Simulation summary

rhombohedral Sc2Ru3Pt (space group R-3m, No. 166); LAK; density of electronic states g(E) within roughly 0.2 eV on either side of the Fermi level: 0.567 states/eV per atom
WTi3 (space group Cmmm); r²SCAN; density of electronic states g(E) within roughly 0.2 eV on either side of the Fermi level: 1.746 states/eV per atom; mean magnitude of the group velocity on the Fermi surface: 2.427 10⁵ m/s; unscreened plasma energy averaged over polarisation directions: 4.880 eV; ρ_0λ averaged over transport directions: 6.732 10⁻¹⁶ Ω m²
tetragonal ordered Sn0.5Ge3.5C (space group I-4m2, No. 119), (100) in-plane biaxial strain of +2%, no out-of-plane cell relaxation; LDA (remark: doubtful); density of electronic states g(E) within roughly 0.2 eV on either side of the Fermi level: 0.175 states/eV per atom
orthorhombic Ta6NiPt3 (space group Amm2, No. 38), (100) plane strained biaxially by +1.5%; optB86b-vdW; density of electronic states g(E) within roughly 0.2 eV on either side of the Fermi level: 0.786 states/eV per atom; E(ε) − E(0): 8.477 meV/atom; mean in-plane stress σ_∥ (positive = tensile): 5.323 GPa
HfPdCuIn (space group F-43m); r²SCAN; density of electronic states g(E) within roughly 0.2 eV on either side of the Fermi level: 0.362 states/eV per atom; mean magnitude of the group velocity on the Fermi surface: 5.494 10⁵ m/s
BaIrGe3 (space group I4mm); vdW-DF-C09; density of electronic states g(E) within roughly 0.2 eV on either side of the Fermi level: 0.362 states/eV per atom
monoclinic SnPbGe3Si3 (space group Pm, No. 6), (001) in-plane biaxial strain of +2%, no out-of-plane cell relaxation; HSE06; density of electronic states g(E) within roughly 0.2 eV on either side of the Fermi level: 0.023 states/eV per atom; E(ε) − E(0): 9.870 meV/atom; mean in-plane stress σ_∥ (positive = tensile): 3.027 GPa
cubic ScIrCo4 (space group F-43m, No. 216); PBEsol; density of electronic states g(E) within roughly 0.2 eV on either side of the Fermi level: 1.003 states/eV per atom; degree of spin polarisation around E_F: -64.46 %; maximum site-projected spin moment: 1.595 μ_B
Pt3SeS3Te2 (space group P3m1), +1.2% biaxial strain in the (0001) plane; HSE06+D3(BJ); density of electronic states g(E) within roughly 0.2 eV on either side of the Fermi level: 0.268 states/eV per atom; E(ε) − E(0): 3.749 meV/atom; mean in-plane stress σ_∥ (positive = tensile): 2.650 GPa
cubic ZrCoPtZn (space group F-43m, No. 216); rSCAN; density of electronic states g(E) within roughly 0.2 eV on either side of the Fermi level: 0.328 states/eV per atom; mean magnitude of the group velocity on the Fermi surface: 5.043 10⁵ m/s; degree of spin polarisation around E_F: 73.21 %; maximum site-projected spin moment: 1.435 μ_B
ScTiRh (space group P4/nmm); r²SCAN; density of electronic states g(E) within roughly 0.2 eV on either side of the Fermi level: 0.744 states/eV per atom; unscreened plasma energy averaged over polarisation directions: 2.431 eV; unscreened plasma energy in the basal plane: 2.577 eV; ħω_p,c: 2.110 eV; ρ_0λ averaged over transport directions: 18.70 10⁻¹⁶ Ω m²; in-plane ρλ product: 16.52 10⁻¹⁶ Ω m²
tetragonal Ti3Mn2Fe (space group P4/mmm, No. 123); PBEsol; density of electronic states g(E) within roughly 0.2 eV on either side of the Fermi level: 0.850 states/eV per atom; degree of spin polarisation around E_F: -31.19 %; isotropic shear modulus μ (Hill approximation): 78.29 GPa; VRH-averaged elastic modulus E: 206.4 GPa; c11: 344.6 GPa; c12: 114.6 GPa
tetragonal Ni2CuGa (space group P4/mmm, No. 123); HSE06; density of electronic states g(E) within roughly 0.2 eV on either side of the Fermi level: 0.187 states/eV per atom; isotropic shear modulus μ (Hill approximation): 79.49 GPa; VRH-averaged elastic modulus E: 206.8 GPa; c11: 266.6 GPa; c12: 96.96 GPa; c13: 150.8 GPa
hexagonal AuCd5 (space group P-62m, No. 189), constrained to the AuAg5 lattice; PBEsol; density of electronic states g(E) within roughly 0.2 eV on either side of the Fermi level: 0.239 states/eV per atom; unscreened plasma energy averaged over polarisation directions: 7.456 eV; unscreened plasma energy in the basal plane: 6.841 eV; ħω_p,c: 8.555 eV; ρ_0λ averaged over transport directions: 11.78 10⁻¹⁶ Ω m²; in-plane ρλ product: 13.84 10⁻¹⁶ Ω m²
cubic ZrPdAuZn (space group F-43m, No. 216); r²SCAN; density of electronic states g(E) within roughly 0.2 eV on either side of the Fermi level: 0.588 states/eV per atom; mean magnitude of the group velocity on the Fermi surface: 5.338 10⁵ m/s; unscreened plasma energy averaged over polarisation directions: 5.336 eV; ρ_0λ averaged over transport directions: 10.24 10⁻¹⁶ Ω m²
PtNiCuAl3 (space group P4mm); HSE12; density of electronic states g(E) within roughly 0.2 eV on either side of the Fermi level: 0.182 states/eV per atom
MoNi (space group P4/mmm), on the lattice of MoIr; PBEsol; density of electronic states g(E) within roughly 0.2 eV on either side of the Fermi level: 1.275 states/eV per atom; mean magnitude of the group velocity on the Fermi surface: 3.337 10⁵ m/s; maximum site-projected spin moment: 0.000 μ_B; unscreened plasma energy averaged over polarisation directions: 5.988 eV; unscreened plasma energy in the basal plane: 6.392 eV; ħω_p,c: 5.083 eV
orthorhombic Ni2CuIn3 (space group Cmmm, No. 65); PBEsol; density of electronic states g(E) within roughly 0.2 eV on either side of the Fermi level: 0.446 states/eV per atom; isotropic shear modulus μ (Hill approximation): 47.54 GPa; VRH-averaged elastic modulus E: 124.8 GPa; unscreened plasma energy averaged over polarisation directions: 5.504 eV; ρ_0λ averaged over transport directions: 11.71 10⁻¹⁶ Ω m²; polycrystalline Poisson's ratio ν (Hill average): 0.313
B8 aluminum arsenide; PBEsol; density of electronic states g(E) within roughly 0.2 eV on either side of the Fermi level: 0.213 states/eV per atom; mean magnitude of the group velocity on the Fermi surface: 6.379 10⁵ m/s; energy difference ΔE with respect to the zincblende phase: 172.4 meV/atom
tetragonal HfNbO4 (space group I-4m2, No. 119); PBEsol; density of electronic states g(E) within roughly 0.2 eV on either side of the Fermi level: 0.807 states/eV per atom; unscreened plasma energy averaged over polarisation directions: 2.120 eV; unscreened plasma energy in the basal plane: 2.557 eV; ħω_p,c: 0.635 eV; ρ_0λ averaged over transport directions: 15.97 10⁻¹⁶ Ω m²; in-plane ρλ product: 11.18 10⁻¹⁶ Ω m²
hexagonal Au2Sb (space group P63/mmc, No. 194); r²SCAN; density of electronic states g(E) within roughly 0.2 eV on either side of the Fermi level: 0.315 states/eV per atom; unscreened plasma energy averaged over polarisation directions: 6.478 eV; unscreened plasma energy in the basal plane: 6.759 eV; ħω_p,c: 5.876 eV; ρ_0λ averaged over transport directions: 12.11 10⁻¹⁶ Ω m²; in-plane ρλ product: 11.48 10⁻¹⁶ Ω m²
Ta2NbW3 (space group Cmmm); optB88-vdW; density of electronic states g(E) within roughly 0.2 eV on either side of the Fermi level: 0.718 states/eV per atom
LaYCu2Si2 (space group P-3m1); r²SCAN; density of electronic states g(E) within roughly 0.2 eV on either side of the Fermi level: 0.329 states/eV per atom; unscreened plasma energy averaged over polarisation directions: 2.567 eV; unscreened plasma energy in the basal plane: 2.904 eV; ħω_p,c: 1.705 eV; ρ_0λ averaged over transport directions: 34.15 10⁻¹⁶ Ω m²; in-plane ρλ product: 28.63 10⁻¹⁶ Ω m²
tetragonal Ru4NiAl5 (space group P4/mmm, No. 123); r²SCAN; density of electronic states g(E) within roughly 0.2 eV on either side of the Fermi level: 0.611 states/eV per atom